compound & space group & case & functional & remark & result \\
\hline
AlN & - & O interstitial defect (O_i), charge 0, Cs symmetry, local vibrational mode: the only one & RPBE at r2SCAN's lattice & - & harmonic wavenumber 1016 cm-1 \\
H interstitial near the amorphous HfO2/amorphous In2O3 interface & - & d = 3.0 Å from interface 2 into a-HfO2, bonding: 1 O (q = +1), 3 Hf (q = -1) & HSE & one site in one model & net spin moment (charge state -1) 0.00 μB; length of the H atom's shortest bond, to Hf (charge state -1) 2.109 Å; intrinsic atomic orbital (IAO) charge of the H atom (charge state -1) -0.33 e \\
W at the Σ3 (112)[1-10] CTB in BCC Mo & - & sitting substitutionally on Mo positions, solute excess counted as 8.22 solute atoms per nm² & LAK + Landauer transport & the same calculation in r2SCAN missed its lab check on pure metals' clean boundaries; the solute hardly binds there; the solute's site lies off the boundary plane; may not be converged & specific resistance added to the clean boundary's 0.069 fΩ m²; specific resistance 0.745 fΩ m²; mean electron reflection probability 46.2 %; Landauer conductance per area 0.6199 ×10¹⁵ S/m² \\
reduced-density amorphous InGaZnO4 (ρ = 4.75 g cm⁻³) & - & O atom (bonded to 1 Ga and 2 Zn; 3.91 Å from the defect) at an O vacancy (charge +2; the missing O was bonded to 2 In and 1 Zn; nearest metals Zn at 2.4 Å, Zn at 2.8 Å, In at 2.9 Å, Ga at 3.9 Å and Zn at 4.0 Å) & r²SCAN & not checked against measurements; a learned potential made the glass; includes a lasting rearrangement of the glass; without the cell's charged background, about 0.2 eV higher per unit of positive charge; with the core hole its sign may differ & initial-state O 1s binding-energy shift (relative to its element's mean in the defect-free film) 0.04 eV; initial-state O 1s binding-energy shift (relative to the same atom without the defect) 0.36 eV \\
NbB2 & P6/mmm, hexagonal & - & r²SCAN & - & mean Bader charge of Nb 1.42 e; mean Bader charge of B -0.71 e \\
GaSb & F-43m & Si on Ga's site at the antiphase boundary on (110), charge +1, relative to its site in the bulk & HSE06 on r2SCAN geometries (VASP) & not checked against measurements & site energy (1.0 Å from the fault's middle, beside 1 Ga and 3 Sb) -0.213 eV; site energy (3.3 Å from the fault's middle, beside 4 Sb) 0.019 eV \\
Ge substituting for one Co atom 4.0 Å beneath the (0001) surface of ferromagnetic Co & - & - & rev-vdW-DF2 & - & height of Ge above the clean surface's top atoms -3.95 Å; displacement of Ge from the lattice site 0.02 Å; distance from Ge to the nearest Co 2.49 Å; Bader charge of Ge 0.04 e; change in the slab's magnetic moment -3.0 μB; largest displacement of a host atom 0.06 Å \\
am-Al2O3 with a surface OH concentration of 7.2 per nm² & - & C atom (bonded to 3 H and Si; one of 3 alike) of intact adsorbed SiMe3(OMe), coverage 0.90 × 10¹⁴ cm⁻² & r2SCAN+rVV10 & one small patch, and a learned potential made the glass; the surface is metastable, as it has a lower form & bond length C-H 1.09 Å; bond length C-Si 1.86 Å; height above the adsorbate-free surface's top heavy atom 2.1 Å \\
a-InGaZnO (In:Ga:Zn = 4:2:3) & - & O atom (of a hydroxyl; neighbours Zn at 2.02 Å (which has 4 O), In at 2.29 Å (6 O), Zn at 2.32 Å (5 O); H at 0.970 Å; 0.97 Å from the defect) at interstitial H (charge +1; as a hydroxyl; nearest metals Zn at 2.3 Å, Zn at 2.6 Å, Zn at 2.7 Å, In at 2.8 Å and In at 2.8 Å) & r2SCAN ΔSCF & a learned potential made the glass; without the cell's charged background, about 0.2 eV higher per unit of positive charge & core-level O 1s binding-energy shift (relative to its element's mean in the defect-free film) 1.75 eV \\
a-InGaZnO (In:Ga:Zn = 1:3:6) & - & O atom (bonded to 1 In and 3 Zn; 3.32 Å from the defect) at an O vacancy (charge +2; the missing O was bonded to 4 Zn; nearest metals Zn at 2.2 Å, Zn at 2.3 Å, Zn at 2.5 Å, Zn at 2.6 Å and Zn at 2.7 Å) & r²SCAN & not checked against measurements; a learned potential made the glass; without the cell's charged background, about 0.2 eV higher per unit of positive charge; with the core hole its sign may differ & initial-state O 1s binding-energy shift (relative to its element's mean in the defect-free film) 0.23 eV; initial-state O 1s binding-energy shift (relative to the same atom without the defect) 0.10 eV \\
uncharged 180° domain wall in an SnS-type monolayer of SnS & - & at +4% strain along the armchair axis with the other axis held, started on a row with an upper metal, two walls per 6 cells & DFT-LDA & not checked against measurements; the wall may be at a saddle, and functionals differ widely & wall energy (negative if stripes are preferred) 16.87 meV/Å; peak polar displacement between the walls as a share of the uniform layer's 0.22 \\
aqueous-phase silicon–oxygen bond scission by HF in silicon oxynitride modeled as the Si(NHSiH3)2(OH)-OSiH3 cluster & - & 3 additional explicit water molecules, 1 M etchant, associative mechanism & ωB97M-V/SMD//B3LYP-D4 & this method missed its lab check & gas-phase electronic part of the Gibbs energy barrier at 25 °C 3.8 kJ/mol; continuum solvation part of the Gibbs energy barrier at 25 °C -15.9 kJ/mol; zero-point part of the Gibbs energy barrier at 25 °C 7.6 kJ/mol; thermal enthalpy part of the Gibbs energy barrier at 25 °C -3.2 kJ/mol; entropic (-TΔS) part of the Gibbs energy barrier at 25 °C 60.4 kJ/mol \\
gaseous HfCl4(NHMe2) & - & name: tetrachloro(dimethylamine)hafnium & r2SCAN-D4//ωB97X-D3(BJ) & not checked against measurements & vertical ionization energy 10.07 eV; adiabatic ionization energy (the cation is in loosely held pieces) 8.63 eV; vertical electron affinity 0.38 eV; adiabatic electron affinity 0.70 eV; anion vertical detachment energy 1.51 eV \\
amorphous In2O3 & - & O atom (bonded to 3 In; to 4 In without the defect; 2.83 Å from the defect) at an O vacancy (charge +2; the missing O was bonded to 4 In; nearest metals In at 2.2 Å, In at 2.3 Å, In at 2.3 Å, In at 2.7 Å and In at 3.6 Å) & r²SCAN & such values missed their lab check; a learned potential made the glass; includes a lasting rearrangement of the glass & quadrupole coupling C_Q of ¹⁷O 5.42 MHz; field-gradient asymmetry η 0.47 \\
gas-phase ion-pair formation e⁻ + SiCp → Si⁺ + Cp⁻ + e⁻ & - & - & ωB97M-V//ωB97X-D3(BJ) & not checked against measurements & thermochemical threshold energy at 0 K 9.19 eV \\
the gas-phase reaction Hf(SiCl3)Cl3 → HfCl3 + SiCl3 & - & - & ωB97M(2)//PBE0-D3(BJ) & not checked against measurements & bond dissociation enthalpy at 298 K 266.7 kJ/mol \\
GaN & - & P–F defect pair (P_N–F_i), charge 0, spin 1/2, about Cs symmetry, nucleus: N with 4 Ga at 1.93 to 1.98 Å, 3.19 Å from the atom with the most spin & r2SCAN on HSE06 geometries & this charge is never the stable one; in a test radical the isotropic part was over 25% off the all-electron value & isotropic ¹⁴N hyperfine coupling a 16.7 MHz; axial ¹⁴N hyperfine coupling b (A∥ = a + 2b) 5.01 MHz \\
CHCCH* fragmentation step giving CHC* + CH* on an Cu(111) slab & - & - & r2SCAN+rVV10//rev-vdW-DF2 & the same calculation in rev-vdW-DF2 missed its lab check & activation barrier from the adsorbed reactant 1.77 eV \\
reaction SiCl2SiCl3* → SiCl3* + SiCl2* on Si-terminated PtSi(011) (axes b < a < c) & - & - & r2SCAN+rVV10//rev-vdW-DF2 & the same calculation in rev-vdW-DF2 missed its lab check; the saddle is mainly another motion than the bond's breaking; further bonds break past the saddle & activation barrier from the adsorbed reactant 0.82 eV \\
single Rh adatom at an A-type step on Rh(111) with Cu in every other edge site & - & - & r2SCAN+rVV10 & this method missed its lab check on barriers; the program warned about an electronic state; the slab's magnetism may be an artefact; the added element's arrangement is assumed & barrier for descending the step by a hop, from its upper edge 0.820 eV; barrier for descending the step by exchange, from its upper edge 0.254 eV \\
anatase (TiO2) & - & Al-for-Ti substitution (Al_Ti), charge 0, spin 1/2, about Cs symmetry, nucleus: Ti with 6 O at 1.88 to 2.28 Å, 2.28 Å from the atom with the most spin & DD-PBE0 on HSE06 geometries & a lower, rearranged state exists & isotropic ⁴⁷Ti hyperfine coupling a 1.66 MHz; axial ⁴⁷Ti hyperfine coupling b (A∥ = a + 2b) 0.03 MHz; quadrupole coupling eQVzz/h of ⁴⁷Ti 28.2 MHz; net spin on the atom (in its Voronoi cell) -0.010 electrons \\
Ru(0001), with a quarter layer of O in hcp hollows (2×2) & - & N atom (bonded to 3 Ru of the surface) of adsorbed atomic N, coverage 0.99 per nm² & r2SCAN ΔSCF on r2SCAN+rVV10 geometries & not checked against measurements & core-level N 1s binding-energy shift (relative to N bonded to 3 H in gaseous NH3, after adding the adsorbate-free surface's work function) -3.45 eV; initial-state part of the N 1s shift (relative to N bonded to 3 H in gaseous NH3, after adding the adsorbate-free surface's work function) 2.45 eV; final-state (screening) part of the N 1s shift (relative to N bonded to 3 H in gaseous NH3, after adding the adsorbate-free surface's work function) -5.90 eV \\
gas-phase dissociative ionization e⁻ + FeCpEt(CO) → FeEt(CO) + Cp⁺ + 2 e⁻ & - & - & r2SCAN-D4//ωB97X-D3(BJ) & not checked against measurements; a ground state's spin is unsure & thermochemical threshold energy at 0 K 11.76 eV \\
reaction Al(Me-amd)I2* → Al(Me-amd)I* + I* on Al-terminated θ-CuAl2(001) & - & Me-amd: N,N'-dimethylacetamidinate & rev-vdW-DF2 & this method puts whole depositions too far uphill & reaction energy (each species adsorbed separately) -0.10 eV \\